First-principles data

| Compound | Symmetry | System | Functional | Remark | Result |
|---|---|---|---|---|---|
| wurtzite GaN | - | Si incorporated on the N sublattice (SiN), charge -1, atom: Si with 4 Ga at 2.19 to 2.20 Å, part of the defect | PBEsol ΔSCF on r2SCAN geometries | such values missed their lab check; the frozen core may make Si's shifts 10 to 20% too large | Si 2p core-level binding energy shift relative to substitutional Si on the Ga site in charge state +1 -5.24 eV |
| SiO2 on the Si3N4 substrate | - | Si atom (bonded to 4 N at 1.74 to 1.80 Å; 6.8 Å into the amorphous Si3N4 from the interface) in a stack | PBEsol ΔSCF on HSE06 geometries | atoms' shifts narrowly missed their lab check; one small model of the interface; the frozen core made Si's shifts 12% too large in test molecules | ΔBE(Si 2p) vs. the amorphous Si3N4 interior mean 0.28 eV; initial-state shift ΔEB of the Si 2p level relative to its mean in the interior of the amorphous Si3N4 0.36 eV; Si 2p final-state shift vs. the mean BE inside the a-Si3N4 layer -0.08 eV |
| HfSiO4 | I41/amd | Al on Si's site, charge -1, atom: Si with 4 O at 1.62 to 1.63 Å, 3.6 Å from the defect | r2SCAN ΔSCF | such values missed their lab check; the frozen core may make Si's shifts 10 to 20% too large | binding-energy shift of the Si 2p photoemission peak from its position in the defect-free material -0.27 eV; initial-state term of ΔEB(Si 2p) (defective minus perfect crystal) -0.27 eV; final-state contribution to the Si 2p core-level shift relative to the perfect crystal 0.00 eV |
| diamond cubic Si | Fd-3m, No. 227 | C-F pair (C(Si)–F(i)), charge +1, atom: Si with 1 F at 1.74 Å, 1 C at 1.93 Å and 2 Si at 2.38 Å, 1.7 Å from the defect | r2SCAN ΔSCF | such values missed their lab check; one k-point can split like atoms by about 0.3 eV; the frozen core may make Si's shifts 10 to 20% too large | binding-energy shift of the Si 2p photoemission peak from its position in the defect-free material 2.23 eV; initial-state term of ΔEB(Si 2p) (defective minus perfect crystal) 2.00 eV; final-state contribution to the Si 2p core-level shift relative to the perfect crystal 0.23 eV |
| HfO2/nitrided SiO2 bilayer on a (001)-oriented silicon substrate | - | Si atom (bonded to 4 Si at 2.31 to 2.47 Å; 0.0 Å from the defect's centre; 0.5 Å into the Si from the Si/SiO2 interface at the channel's upper face) at a Si dangling bond (backed by three Si) (charge -1; 0.5 Å into the Si from the Si/SiO2 interface at the channel's upper face) in a stack | PBEsol ΔSCF on HSE06 geometries | atoms' shifts narrowly missed their lab check; one small model of the interface; the frozen core made Si's shifts 12% too large in test molecules | Si 2p CLS vs. the same atom with the defect absent -0.50 eV; initial-state part of the defect-induced Si 2p BE shift (same atom, with vs. without the defect) -0.34 eV; core-hole screening contribution to the Si 2p shift with respect to the same atom in the absence of the defect -0.16 eV |
| SiO2 on (001) silicon | - | Si atom (bonded to 1 F at 1.58 Å and 3 O at 1.60 to 1.62 Å; bonded to the added F; 3.2 Å into the amorphous SiO2 from the interface) at a Si dangling bond (backed by three O) with added F (charge 0; 2.9 Å into the amorphous SiO2 from the interface) in a stack | r2SCAN ΔSCF on HSE06 geometries | atoms' shifts narrowly missed their lab check; one small model of the interface; the frozen core made Si's shifts 12% too large in test molecules; includes this model's interface dipole | Si 2p XPS chemical shift from the mean binding energy inside the defect-free silicon 4.47 eV |
| Si4O5N2 on Si(001) | - | Si atom (bonded to 1 O at 1.62 Å, 1 N at 1.84 Å and 2 Si at 2.36 to 2.41 Å; 2.3 Å from the defect's centre; 0.7 Å into the Si from the interface) at interstitial H (charge +1; at the interface) in a stack | PBEsol ΔSCF on HSE06 geometries | atoms' shifts narrowly missed their lab check; one small model of the interface; the frozen core made Si's shifts 12% too large in test molecules | Si 2p XPS chemical shift from the mean binding energy inside the defect-free silicon 2.07 eV; Si 2p ΔBE (initial-state part, ref. mean BE inside the Si without the defect) 1.60 eV; ΔBE(Si 2p), final-state term, w.r.t. mean line inside defect-free Si 0.47 eV |
| SiO2/Si0.75Ge0.25(001) strained to Si | - | Si atom (bonded to 1 F at 1.58 Å and 3 O at 1.58 to 1.62 Å; bonded to the added F; 4.4 Å into the amorphous SiO2 from the interface) at an O vacancy with added F (charge 0; spin moment 1 μB; 3.8 Å into the amorphous SiO2 from the interface) in a stack | HSE06 ΔSCF | atoms' shifts narrowly missed their lab check; one small model of the interface; the alloy is an ordered stand-in; the mean of any spin-split line; the frozen core made Si's shifts 12% too large in test molecules; includes this model's interface dipole | Si 2p binding energy minus its average over interior sites of the Si0.75Ge0.25 without the defect 4.40 eV |